Relaxed structures from a DFT study of atomic F adsorbed on Al-terminated Al3Ta(110) precovered with 9.3 C per nm²

They can include metastable forms and reference structures, such as a clean host or a free molecule. Learned potentials proposed many of the starting structures, and made any amorphous part.

A slab (Al66C13FTa18), relaxed in rev-vdW-DF2 with the first 48 atoms held:
98
Lattice="10.8783 0 0 -2.7196 12.8247 0 0 0 22.5" pbc="T T F"
Al 1.36 2.138 6
Al 4.079 2.138 6
Al 6.799 2.138 6
Al 9.518 2.138 6
Al -1.36 6.412 6
Al 1.36 6.412 6
Al 4.079 6.412 6
Al 6.799 6.412 6
Al -1.36 10.687 6
Al 1.36 10.687 6
Al 4.079 10.687 6
Al 6.799 10.687 6
Al 0 0 7.36
Ta 2.72 0 7.36
Al 5.439 0 7.36
Ta 8.159 0 7.36
Ta 0 4.275 7.36
Al 2.72 4.275 7.36
Ta 5.439 4.275 7.36
Al 8.159 4.275 7.36
Al 0 8.55 7.36
Ta 2.72 8.55 7.36
Al 5.439 8.55 7.36
Ta 8.159 8.55 7.36
Al 1.36 2.138 8.72
Al 4.079 2.138 8.72
Al 6.799 2.138 8.72
Al 9.518 2.138 8.72
Al -1.36 6.412 8.72
Al 1.36 6.412 8.72
Al 4.079 6.412 8.72
Al 6.799 6.412 8.72
Al -1.36 10.687 8.72
Al 1.36 10.687 8.72
Al 4.079 10.687 8.72
Al 6.799 10.687 8.72
Ta 0 0 10.079
Al 2.72 0 10.079
Ta 5.439 0 10.079
Al 8.159 0 10.079
Al 0 4.275 10.079
Ta 2.72 4.275 10.079
Al 5.439 4.275 10.079
Ta 8.159 4.275 10.079
Ta 0 8.55 10.079
Al 2.72 8.55 10.079
Ta 5.439 8.55 10.079
Al 8.159 8.55 10.079
Al 6.826 2.138 11.326
Al 9.579 2.121 11.346
Al 1.346 2.181 11.299
Al 4.148 2.23 11.328
Al 4.062 10.756 11.321
Al 1.38 6.371 11.44
Al 9.477 6.358 11.382
Al 6.813 10.667 11.379
Al 6.806 6.324 11.506
Al -1.365 10.638 11.475
Al 1.329 10.696 11.501
Al 4.108 6.439 11.556
Ta 8.254 0.091 12.705
Ta 2.843 0.335 12.719
Ta 0.043 4.155 12.782
Ta 8.239 8.496 12.801
Ta 5.501 4.14 12.861
C 5.446 10.846 12.885
Al 5.458 0.129 12.978
Al 8.215 3.92 13.026
Al 0.131 8.198 12.981
Al 4.959 8.882 12.991
Al -2.615 12.484 13.041
Al 2.783 4.147 13.066
C 9.49 2.211 13.346
C 4.163 1.936 13.383
C 1.163 11.552 13.426
C 0.76 6.199 13.51
C -2.141 10.439 13.5
C 4.047 5.728 13.633
Ta 2.694 7.273 13.925
C 6.614 8.245 13.939
Al 9.53 6.251 14.11
Al 1.643 9.879 14.316
C 1.47 0.458 14.41
Al 5.744 6.564 14.389
C 3.481 9.213 14.426
C 6.855 0.279 14.484
C 1.44 3.498 14.541
Al 6.922 10.2 14.492
Al 0.137 1.953 14.63
C 6.87 3.347 14.665
Al 4.46 11.045 14.702
Al -0.679 11.321 14.656
Al 8.156 1.85 14.827
Al 5.48 1.925 14.98
Al 2.79 1.991 14.995
Al 1.355 5.319 15.284
Al 7.379 5.045 15.486
F 9.627 1.805 15.966

A slab (Al66C13FTa18), relaxed in rev-vdW-DF2 with the first 48 atoms held:
98
Lattice="10.8783 0 0 -2.7196 12.8247 0 0 0 22.5" pbc="T T F"
Al 1.36 2.138 6
Al 4.079 2.138 6
Al 6.799 2.138 6
Al 9.518 2.138 6
Al -1.36 6.412 6
Al 1.36 6.412 6
Al 4.079 6.412 6
Al 6.799 6.412 6
Al -1.36 10.687 6
Al 1.36 10.687 6
Al 4.079 10.687 6
Al 6.799 10.687 6
Al 0 0 7.36
Ta 2.72 0 7.36
Al 5.439 0 7.36
Ta 8.159 0 7.36
Ta 0 4.275 7.36
Al 2.72 4.275 7.36
Ta 5.439 4.275 7.36
Al 8.159 4.275 7.36
Al 0 8.55 7.36
Ta 2.72 8.55 7.36
Al 5.439 8.55 7.36
Ta 8.159 8.55 7.36
Al 1.36 2.138 8.72
Al 4.079 2.138 8.72
Al 6.799 2.138 8.72
Al 9.518 2.138 8.72
Al -1.36 6.412 8.72
Al 1.36 6.412 8.72
Al 4.079 6.412 8.72
Al 6.799 6.412 8.72
Al -1.36 10.687 8.72
Al 1.36 10.687 8.72
Al 4.079 10.687 8.72
Al 6.799 10.687 8.72
Ta 0 0 10.079
Al 2.72 0 10.079
Ta 5.439 0 10.079
Al 8.159 0 10.079
Al 0 4.275 10.079
Ta 2.72 4.275 10.079
Al 5.439 4.275 10.079
Ta 8.159 4.275 10.079
Ta 0 8.55 10.079
Al 2.72 8.55 10.079
Ta 5.439 8.55 10.079
Al 8.159 8.55 10.079
Al 1.395 2.136 11.318
Al 4.109 2.132 11.279
Al 6.829 2.134 11.26
Al 9.615 2.171 11.318
Al 4.042 6.377 11.398
Al 1.356 10.694 11.412
Al 1.309 6.425 11.46
Al 6.686 6.383 11.534
Al 9.402 6.386 11.5
Al -1.393 10.723 11.475
Al 4.033 10.727 11.497
Al 6.849 10.678 11.478
Ta 8.295 0.198 12.722
Al 8.194 3.871 12.834
Al 2.792 3.98 12.813
Ta 5.466 3.995 12.759
Ta -0.057 4.302 12.789
Ta 2.855 0.299 12.912
Ta 8.013 8.385 12.929
Ta 2.715 8.485 12.883
Al -0.012 8.779 12.851
Al 0.061 0.224 13.044
C -0.027 10.905 12.993
C 5.443 10.979 13.004
Al 5.556 0.509 13.065
Al 5.343 8.928 13.07
C 9.557 2.326 13.35
C 4.21 2.204 13.373
C 1.117 7.113 13.477
C 9.26 5.434 13.646
C 6.452 7.311 13.83
Al 4.568 6.453 13.986
C 3.161 9.967 14.226
C 1.466 0.941 14.301
C -1.389 8.557 14.314
Al 1.517 11.086 14.264
C 1.514 3.941 14.383
C 6.845 3.754 14.494
Al 7.433 5.703 14.481
Al -0.553 6.823 14.54
Al 6.965 11.001 14.472
C 6.924 0.651 14.594
Al -1.323 10.506 14.553
Al 0.172 2.384 14.734
Al 8.181 2.19 14.84
Al 2.081 5.883 14.807
Al 4.424 11.437 14.852
Al 2.845 2.32 14.955
Al 5.504 2.264 15.093
F 9.661 2.307 16.008

A slab (Al66C13FTa18), relaxed in rev-vdW-DF2 with the first 48 atoms held:
98
Lattice="10.8783 0 0 -2.7196 12.8247 0 0 0 22.5" pbc="T T F"
Al 1.36 2.138 6
Al 4.079 2.138 6
Al 6.799 2.138 6
Al 9.518 2.138 6
Al -1.36 6.412 6
Al 1.36 6.412 6
Al 4.079 6.412 6
Al 6.799 6.412 6
Al -1.36 10.687 6
Al 1.36 10.687 6
Al 4.079 10.687 6
Al 6.799 10.687 6
Al 0 0 7.36
Ta 2.72 0 7.36
Al 5.439 0 7.36
Ta 8.159 0 7.36
Ta 0 4.275 7.36
Al 2.72 4.275 7.36
Ta 5.439 4.275 7.36
Al 8.159 4.275 7.36
Al 0 8.55 7.36
Ta 2.72 8.55 7.36
Al 5.439 8.55 7.36
Ta 8.159 8.55 7.36
Al 1.36 2.138 8.72
Al 4.079 2.138 8.72
Al 6.799 2.138 8.72
Al 9.518 2.138 8.72
Al -1.36 6.412 8.72
Al 1.36 6.412 8.72
Al 4.079 6.412 8.72
Al 6.799 6.412 8.72
Al -1.36 10.687 8.72
Al 1.36 10.687 8.72
Al 4.079 10.687 8.72
Al 6.799 10.687 8.72
Ta 0 0 10.079
Al 2.72 0 10.079
Ta 5.439 0 10.079
Al 8.159 0 10.079
Al 0 4.275 10.079
Ta 2.72 4.275 10.079
Al 5.439 4.275 10.079
Ta 8.159 4.275 10.079
Ta 0 8.55 10.079
Al 2.72 8.55 10.079
Ta 5.439 8.55 10.079
Al 8.159 8.55 10.079
Al 1.235 2.105 11.214
Al 9.451 2.082 11.3
Al 4.046 2.186 11.257
Al 6.702 2.191 11.277
Al 6.909 6.408 11.34
Al 4.225 6.388 11.381
Al 4.144 10.734 11.363
Al -1.218 6.33 11.495
Al -1.316 10.688 11.515
Al 1.463 6.306 11.588
Al 6.802 10.644 11.618
Al 1.434 10.813 11.672
Ta 2.547 0.405 12.692
Ta -0.043 3.957 12.668
Ta 5.385 4.188 12.826
Ta 8.392 8.371 12.786
Ta 7.893 0.323 12.899
Al 8.106 3.739 12.887
Al 10.822 0.193 13.034
Al 2.59 3.56 12.993
Al 0.384 8.578 13.053
Ta 3.215 8.591 13.065
C 5.152 10.924 13.229
Al 5.228 0.828 13.253
C 1.161 2.094 13.349
C 6.682 2.271 13.37
C 1.881 7.086 13.551
C 1.804 10.178 13.748
Al 6.248 6.679 13.805
C -1.149 7.294 13.873
Al 6.007 9.225 13.859
Al 0.421 6.031 14.199
Al 3.43 11.325 14.194
C 9.312 0.711 14.328
C 3.873 4.23 14.338
C 7.045 4.904 14.279
Al 3.53 6.171 14.335
C 4.65 7.821 14.305
C -1.313 12.041 14.285
Al 8.43 10.458 14.405
Al 8.789 5.669 14.583
Al 0.605 11.529 14.584
C 3.801 0.678 14.666
C -0.637 4.308 14.663
Al -0.388 2.307 14.89
Al 6.092 11.714 15.088
Al 1.833 0.975 15.249
Al 6.723 3.172 15.208
Al 4.252 2.523 15.363
F 4.316 11.52 15.814

A slab (Al66C13FTa18), relaxed in rev-vdW-DF2 with the first 48 atoms held:
98
Lattice="10.8783 0 0 -2.7196 12.8247 0 0 0 22.5" pbc="T T F"
Al 1.36 2.138 6
Al 4.079 2.138 6
Al 6.799 2.138 6
Al 9.518 2.138 6
Al -1.36 6.412 6
Al 1.36 6.412 6
Al 4.079 6.412 6
Al 6.799 6.412 6
Al -1.36 10.687 6
Al 1.36 10.687 6
Al 4.079 10.687 6
Al 6.799 10.687 6
Al 0 0 7.36
Ta 2.72 0 7.36
Al 5.439 0 7.36
Ta 8.159 0 7.36
Ta 0 4.275 7.36
Al 2.72 4.275 7.36
Ta 5.439 4.275 7.36
Al 8.159 4.275 7.36
Al 0 8.55 7.36
Ta 2.72 8.55 7.36
Al 5.439 8.55 7.36
Ta 8.159 8.55 7.36
Al 1.36 2.138 8.72
Al 4.079 2.138 8.72
Al 6.799 2.138 8.72
Al 9.518 2.138 8.72
Al -1.36 6.412 8.72
Al 1.36 6.412 8.72
Al 4.079 6.412 8.72
Al 6.799 6.412 8.72
Al -1.36 10.687 8.72
Al 1.36 10.687 8.72
Al 4.079 10.687 8.72
Al 6.799 10.687 8.72
Ta 0 0 10.079
Al 2.72 0 10.079
Ta 5.439 0 10.079
Al 8.159 0 10.079
Al 0 4.275 10.079
Ta 2.72 4.275 10.079
Al 5.439 4.275 10.079
Ta 8.159 4.275 10.079
Ta 0 8.55 10.079
Al 2.72 8.55 10.079
Ta 5.439 8.55 10.079
Al 8.159 8.55 10.079
Al 1.381 2.134 11.261
Al 6.861 2.135 11.318
Al 9.54 2.15 11.321
Al 4.172 2.162 11.274
Al 9.502 6.403 11.38
Al 6.8 10.7 11.422
Al 3.95 6.367 11.524
Al 6.731 6.436 11.464
Al -1.391 10.725 11.5
Al 1.406 10.693 11.48
Al 4.037 10.734 11.48
Al 1.253 6.385 11.551
Ta 2.871 0.258 12.752
Ta 0.016 4.043 12.752
Ta 5.36 4.194 12.825
Al 8.222 4.256 12.754
Al 5.415 8.785 12.847
Ta 8.308 0.27 12.932
Al 2.728 3.786 12.877
Ta 2.575 8.407 12.939
Ta 8.158 8.467 12.868
Al 5.497 0.344 13.031
Al 0.125 0.386 13.006
C 5.407 10.889 12.987
C 0.025 11.005 13
Al -0.097 8.954 13.092
C 4.148 2.29 13.33
C 9.716 2.103 13.365
C 6.575 7.17 13.468
C 3.845 5.385 13.638
C 1.017 7.329 13.832
Al -0.872 6.483 13.992
C 8.593 9.986 14.181
C 6.918 0.982 14.277
C 6.974 3.978 14.342
C 4.053 8.519 14.313
Al 6.901 11.044 14.349
Al 1.994 5.694 14.435
Al 1.564 11.048 14.45
C 1.431 3.751 14.502
Al 4.915 6.791 14.539
C 1.497 0.644 14.573
Al 4.164 10.471 14.616
Al 8.234 2.411 14.705
Al -1.003 11.423 14.821
Al 0.212 2.211 14.887
Al 7.507 5.954 14.888
Al 2.887 2.154 15.009
Al 5.541 2.352 14.952
F 9.591 2.372 16.01

A slab (Al66C13Ta18), relaxed in rev-vdW-DF2 with the first 48 atoms held:
97
Lattice="10.8783 0 0 -2.7196 12.8247 0 0 0 22.5" pbc="T T F"
Al 1.36 2.138 6
Al 4.079 2.138 6
Al 6.799 2.138 6
Al 9.518 2.138 6
Al -1.36 6.412 6
Al 1.36 6.412 6
Al 4.079 6.412 6
Al 6.799 6.412 6
Al -1.36 10.687 6
Al 1.36 10.687 6
Al 4.079 10.687 6
Al 6.799 10.687 6
Al 0 0 7.36
Ta 2.72 0 7.36
Al 5.439 0 7.36
Ta 8.159 0 7.36
Ta 0 4.275 7.36
Al 2.72 4.275 7.36
Ta 5.439 4.275 7.36
Al 8.159 4.275 7.36
Al 0 8.55 7.36
Ta 2.72 8.55 7.36
Al 5.439 8.55 7.36
Ta 8.159 8.55 7.36
Al 1.36 2.138 8.72
Al 4.079 2.138 8.72
Al 6.799 2.138 8.72
Al 9.518 2.138 8.72
Al -1.36 6.412 8.72
Al 1.36 6.412 8.72
Al 4.079 6.412 8.72
Al 6.799 6.412 8.72
Al -1.36 10.687 8.72
Al 1.36 10.687 8.72
Al 4.079 10.687 8.72
Al 6.799 10.687 8.72
Ta 0 0 10.079
Al 2.72 0 10.079
Ta 5.439 0 10.079
Al 8.159 0 10.079
Al 0 4.275 10.079
Ta 2.72 4.275 10.079
Al 5.439 4.275 10.079
Ta 8.159 4.275 10.079
Ta 0 8.55 10.079
Al 2.72 8.55 10.079
Ta 5.439 8.55 10.079
Al 8.159 8.55 10.079
Al 6.821 2.143 11.315
Al 9.581 2.11 11.333
Al 1.346 2.174 11.296
Al 4.143 2.229 11.336
Al 4.066 10.763 11.325
Al 1.383 6.37 11.444
Al 9.476 6.362 11.377
Al 6.814 10.681 11.391
Al 6.809 6.324 11.514
Al -1.374 10.647 11.481
Al 1.325 10.686 11.495
Al 4.109 6.449 11.55
Ta 8.217 0.149 12.729
Ta 2.831 0.323 12.717
Ta 0.049 4.106 12.797
Ta 8.239 8.501 12.8
Ta 5.517 4.141 12.869
C 5.456 10.87 12.883
Al 5.44 0.102 12.974
Al 8.219 3.867 13.04
Al 2.792 4.169 13.042
Al 0.122 8.185 12.988
Al 4.966 8.894 12.985
Al -2.631 12.52 13.052
C 4.165 1.894 13.385
C 9.49 2.177 13.377
C 1.153 11.533 13.415
C 0.735 6.196 13.506
C -2.155 10.452 13.5
C 4.057 5.734 13.624
Ta 2.696 7.273 13.919
C 6.611 8.246 13.935
Al 9.522 6.225 14.096
Al 1.638 9.87 14.319
C 1.472 0.452 14.407
Al 5.751 6.567 14.396
C 3.481 9.209 14.417
C 6.857 0.282 14.472
C 1.441 3.493 14.502
Al 6.92 10.198 14.503
C 6.839 3.36 14.607
Al 4.464 11.046 14.69
Al -0.687 11.319 14.652
Al 0.095 1.952 14.76
Al 5.504 1.904 14.95
Al 8.225 1.866 14.993
Al 2.783 1.991 14.975
Al 1.348 5.31 15.265
Al 7.383 5.025 15.484
